First-principles data

In the lab, GeSe (orthorhombic, Pnma) shows a density of 5.6 g/cm³ (298 K). rock-salt germanium monoselenide was studied in DFT-PBEsol, where its D_calc equals 5.85 g/cm^3, its energy above the convex hull of competing phases equals 12 meV/atom and its DOS(EF) equals 0.01 per eV per atom.
CaZr(AsO4)(PO4) (I-4m2) was studied in DFT-r2SCAN, where its D_calc equals 4.28 g/cm^3, its energy above the convex hull of competing phases equals 2 meV/atom and its cohesive energy equals 5.79 eV per atom.
HfTe8Cl6 (P-1) was studied in r²SCAN+rVV10, where its D_calc equals 4.85 g/cm^3, its energy above the convex hull of competing phases equals 3 meV/atom and its cohesive energy equals 3.16 eV per atom.
WRh (Pnma) was studied in DFT-r2SCAN, where its D_calc equals 16.23 g/cm^3, its energy above the convex hull of competing phases equals 142 meV/atom, its cohesive energy equals 6.76 eV per atom and its DOS(EF) equals 0.70 per eV per atom.
Within r²SCAN+rVV10, KSr4Ag2Si2Cl2F (R-3m) is found to have a D_calc of 4.04 g/cm^3, a cohesive energy of 3.80 eV per atom and a DOS(EF) of 0.09 per eV per atom.
Experimentally, BeS (F-43m) has a cohesive energy of 199.7 kcal/mol. Experimentally, BeS (cubic, F-43m) has a density of 2.36 g/cm³ (298 K). wurtzite beryllium sulphide (P63mc) was studied in r²SCAN+rVV10, where its D_calc equals 2.37 g/cm^3, its energy above the convex hull of competing phases equals 8 meV/atom and its cohesive energy equals 4.71 eV per atom.
Lu3GeC (Cmcm) was studied in DFT-r2SCAN, where its D_calc equals 10.00 g/cm^3, its energy above the convex hull of competing phases equals 4 meV/atom, its cohesive energy equals 5.58 eV per atom and its DOS(EF) equals 0.40 per eV per atom.
Cs3RbTe (Pm-3m) was studied in r²SCAN+rVV10, where its D_calc equals 2.40 g/cm^3, its energy above the convex hull of competing phases equals 121 meV/atom, its cohesive energy equals 1.77 eV per atom and its DOS(EF) equals 0.15 per eV per atom.
Ba3InAs3 (Pnma) was studied in r²SCAN+rVV10, where its D_calc equals 5.36 g/cm^3, its energy above the convex hull of competing phases equals -36 meV/atom and its cohesive energy equals 3.88 eV per atom.
LiCu3Co6O12 (P-31m) was studied in DFT-r2SCAN, where its D_calc equals 5.78 g/cm^3, its cohesive energy equals 4.65 eV per atom and its DOS(EF) equals 0.408 per eV per atom.
Th2Co2In (P4/mbm) was studied in DFT-r2SCAN, where its D_calc equals 10.58 g/cm^3, its cohesive energy equals 5.02 eV per atom and its DOS(EF) equals 0.693 per eV per atom.
Fe4AlSi3 (Im-3m) was studied in DFT-r2SCAN, where its D_calc equals 6.68 g/cm^3, its energy above the convex hull of competing phases equals 7 meV/atom, its cohesive energy equals 4.82 eV per atom and its DOS(EF) equals 0.26 per eV per atom.
Within DFT-r2SCAN, Sr3Al2Mo3O6N6 (Ia-3) is found to have a D_calc of 4.93 g/cm^3, an energy above the convex hull of competing phases of 147 meV/atom and a cohesive energy of 5.58 eV per atom.
InGeTe2 (R-3m) was studied in r²SCAN+rVV10, where its D_calc equals 6.60 g/cm^3, its energy above the convex hull of competing phases equals 91 meV/atom, its cohesive energy equals 3.12 eV per atom and its DOS(EF) equals 0.38 per eV per atom.
Within r²SCAN+rVV10, Na16Hg3Te8 (R-3m) is found to have a D_calc of 3.94 g/cm^3, an energy above the convex hull of competing phases of 28 meV/atom, a cohesive energy of 2.45 eV per atom and a DOS(EF) of 0.02 per eV per atom.
Within DFT-r2SCAN, GaPaSe4 (C2/m) is found to have a D_calc of 5.57 g/cm^3, an energy above the convex hull of competing phases of 55 meV/atom and a cohesive energy of 4.33 eV per atom.
Within r²SCAN+rVV10, Al3SbI6 (P21) is found to have a D_calc of 4.14 g/cm^3, an energy above the convex hull of competing phases of 25 meV/atom and a cohesive energy of 2.89 eV per atom.
Within r²SCAN+rVV10, PtAg2 (Immm) is found to have a D_calc of 14.04 g/cm^3, an energy above the convex hull of competing phases of 49 meV/atom, a cohesive energy of 4.16 eV per atom and a DOS(EF) of 0.28 per eV per atom.
LaSc(BO3)2 (R-3) was studied in DFT-r2SCAN, where its D_calc equals 4.24 g/cm^3, its energy above the convex hull of competing phases equals 16 meV/atom and its cohesive energy equals 7.03 eV per atom.
Within rev-vdW-DF2, WTeSe (C2/m) is found to have a D_calc of 9.09 g/cm^3, an energy above the convex hull of competing phases of 16 meV/atom and a DOS(EF) of 0.25 per eV per atom.
Within DFT-r2SCAN, Be8BCl3F16 (P2) is found to have a D_calc of 1.63 g/cm^3, an energy above the convex hull of competing phases of 20 meV/atom and a cohesive energy of 5.09 eV per atom.
La4AsP3 (Pm-3m) was studied in r²SCAN+rVV10, where its D_calc equals 5.34 g/cm^3, its energy above the convex hull of competing phases equals 5 meV/atom, its cohesive energy equals 5.64 eV per atom and its DOS(EF) equals 0.01 per eV per atom.
MgV2F12 (P31c) was studied in r²SCAN+U+rVV10, where its D_calc equals 3.28 g/cm^3 and its energy above the convex hull of competing phases equals -24 meV/atom.
Within DFT-r2SCAN, Co2Ni3Be4Si2 (Immm) is found to have a D_calc of 5.97 g/cm^3, an energy above the convex hull of competing phases of 64 meV/atom, a cohesive energy of 4.76 eV per atom and a DOS(EF) of 0.36 per eV per atom.